First-principles data

At the HSE06 level, Co2Na3O6Sb (C2/m) shows a formation energy from the elements of -1.6 eV atom⁻¹.
At the r2SCAN level, OTi3Zn (Cmcm) shows a formation energy from the elements of -1.3 eV atom⁻¹.
According to r2SCAN, CuScSe2 (R3m) has a formation energy from the elements of -1.3 eV atom⁻¹.
According to r²SCAN+rVV10, CuKTe (P6_3/mmc) has a formation energy from the elements of -0.7 eV atom⁻¹.
At the HSE06 level, orthorhombic GeN2Zn (Pna2_1) shows a formation energy from the elements of -0.3 eV atom⁻¹.
At the HSE06 level, GeO8P2Sr (C2/m) shows a formation energy from the elements of -2.4 eV atom⁻¹.
At the r2SCAN level, BeHg3Te4 (P-43m) shows a formation energy from the elements of -0.2 eV atom⁻¹.
According to r2SCAN, Bi2MgO4 (C2/m) has a formation energy from the elements of -1.7 eV atom⁻¹.
According to r2SCAN, CaSiF6 (Fm-3m) has a formation energy from the elements of -3.8 eV atom⁻¹. Experiment gives CaSiF6 (tetragonal) a formation enthalpy of -3.659 eV/atom (298.15 K).
At the r2SCAN level, NaCl-type STh shows a formation energy from the elements of -2.0 eV atom⁻¹. Experimentally, it has a formation enthalpy of -94.5 kcal/mol, or -2.05 eV/atom (single crystal, 298 K).
According to r2SCAN, BeHgSb4Si2 (I-4) has a formation energy from the elements of 0.1 eV atom⁻¹.
According to r²SCANh, O7Sc2Ti2 (C2/c) has a formation energy from the elements of -3.6 eV atom⁻¹.
According to rev-vdW-DF2, AsBiHg (R3m) has a formation energy from the elements of 0.1 eV atom⁻¹.
At the r2SCAN level, B2 RhZn shows a formation energy from the elements of -0.4 eV atom⁻¹.
According to r²SCAN+U, Sr12Mn6O23 (P-1) has a formation energy from the elements of -2.7 eV atom⁻¹.
According to r2SCAN, AgAlSe4Sn (I-4) has a formation energy from the elements of -0.6 eV atom⁻¹.
According to r2SCAN, In2O(PO4) (P-1) has a formation energy from the elements of -2.1 eV atom⁻¹.
According to r²SCAN+rVV10, AlCuSSe (I2_12_12_1) has a formation energy from the elements of -0.8 eV atom⁻¹.
According to r2SCAN, Ag2Te3Zr (C2/m) has a formation energy from the elements of -0.6 eV atom⁻¹.
At the HSE06 level, ORaSZn (Cmcm) shows a formation energy from the elements of -1.8 eV atom⁻¹.
At the r²SCAN+rVV10 level, In5Se5Cl (P21/m) shows a formation energy from the elements of -0.7 eV atom⁻¹.
At the r2SCAN level, AlCu2InSSe3 (P1) shows a formation energy from the elements of -0.7 eV atom⁻¹.
According to HSE06, Al2Te4Zn (I-4) has a formation energy from the elements of -0.6 eV atom⁻¹.
According to r2SCAN, Mo4Ru (R-3m) has a formation energy from the elements of 0.1 eV atom⁻¹.
At the r2SCAN level, Ga2SbP (R3m) shows a formation energy from the elements of -0.3 eV atom⁻¹.
At the r2SCAN level, AsSSc (Pnma) shows a formation energy from the elements of -1.5 eV atom⁻¹.
At the r²SCAN+U level, CaCuO3Sr (Imm2) shows a formation energy from the elements of -2.4 eV atom⁻¹.
At the r2SCAN level, C2HfZr2 (C2/m) shows a formation energy from the elements of -0.9 eV atom⁻¹.
According to r2SCAN, WRe2B (Cmcm) has a formation energy from the elements of -0.3 eV atom⁻¹.
According to r2SCAN, O2SnZn (C2/m) has a formation energy from the elements of -1.4 eV atom⁻¹.
At the r2SCAN level, BrLa4P3 (Cmmm) shows a formation energy from the elements of -1.9 eV atom⁻¹.
At the r2SCAN level, AlF5Rb2 (P4/mmm) shows a formation energy from the elements of -3.5 eV atom⁻¹.